With DFT (r2SCAN), we obtain for SrCa7Mg5 in Imm2 a worst-axis ρ_0λ of 26.5 ×10⁻¹⁶ Ω m².
Calculations on Ti3Ir2Cu in Cmmm with DFT (r2SCAN) yield a worst-axis ρ_0λ of 22.5 ×10⁻¹⁶ Ω m².
Calculations on Bi3PdO7 in C222_1, No. 20 with DFT (r2SCAN) yield a worst-axis ρ_0λ of 71.0 ×10⁻¹⁶ Ω m².
Calculations on Ag2Ni2O5 in Fmmm, No. 69 with r2SCAN+U yield a worst-axis ρ_0λ of 123 ×10⁻¹⁶ Ω m².
Calculations on Nb2Cr3Ga in R-3m, No. 166 with DFT (r2SCAN) yield a worst-axis ρ_0λ of 13.7 ×10⁻¹⁶ Ω m².
Calculations on Hf8In in I4/mmm, No. 139 with DFT (r2SCAN) yield a worst-axis ρ_0λ of 19.3 ×10⁻¹⁶ Ω m².
Calculations on HfZrSb in P4/nmm, No. 129 with DFT (r2SCAN) yield a worst-axis ρ_0λ of 32.1 ×10⁻¹⁶ Ω m².
With DFT (r2SCAN), we obtain for Ca2Au2InGa3 in Cm a worst-axis ρ_0λ of 26.6 ×10⁻¹⁶ Ω m².
With DFT (r2SCAN), we obtain for La4RuPt in C2/c, No. 15 a worst-axis ρ_0λ of 31.8 ×10⁻¹⁶ Ω m².
With DFT (r2SCAN), we obtain for Pt2CrAl in P4/mmm a worst-axis ρ_0λ of 55.7 ×10⁻¹⁶ Ω m².
With DFT (r2SCAN), we obtain for EuYPd2 in Amm2 a worst-axis ρ_0λ of 21.9 ×10⁻¹⁶ Ω m².
Calculations on Rh8Pt2Al in C2/m, No. 12 with DFT (r2SCAN) yield a worst-axis ρ_0λ of 12.9 ×10⁻¹⁶ Ω m².
Calculations on Sr2IrPt3Sn4 in P-4m2, No. 115 with DFT (r2SCAN) yield a worst-axis ρ_0λ of 79.3 ×10⁻¹⁶ Ω m².
With DFT (r2SCAN), we obtain for Ru2AuGa3 in P4/mmm, No. 123 a worst-axis ρ_0λ of 24.4 ×10⁻¹⁶ Ω m².
With DFT (r2SCAN), we obtain for Ag3AuZn4 in I4/mmm, No. 139 a worst-axis ρ_0λ of 9.62 ×10⁻¹⁶ Ω m².
Calculations on CaThB8 in Cmmm, No. 65 with DFT (r2SCAN) yield a worst-axis ρ_0λ of 35.0 ×10⁻¹⁶ Ω m².